First-principles data

[PBE+D3] zinc-blende silver(I) iodide: optical permittivity ε_opt = 5.30 [expt.: electronic permittivity = 4.9 (zincblende)]
[r2SCAN with independent particles and HSE06's gap] hexagonal perovskite Ba5Ta4O15, at the r²SCAN equilibrium geometry: optical permittivity ε_opt = 4.26
[GGA-PBEsol] Bi2Mo3O12 (P21/c): optical permittivity ε_opt = 5.72
[HSE06+D3] barium samarium zinc oxide (BaSm2ZnO5) (Pnma, orthorhombic): optical permittivity ε_opt = 4.10